Computed values

crystal & symmetry & case & method & remark & calculated min. direct gap [eV] \\
\hline
zinc tungstate & - & (001)-oriented film, ~8 Å slab cut parallel to the {101} planes of the tetragonal parent structure & GW (G0W0 from r²SCAN) & - & 4.510 \\
AcHO2 & P21 & (100) surface, 8.5 Å film & HISS & - & 5.130 \\
(10-10)-oriented Pb2Sn2SeTe3 surface & No. 166 & 6.4 Å thick & LDA & - & 0.336 \\
SnMoS3Se & C2/m & sheet, 1 layer & HISS & doubtful & 0.901 \\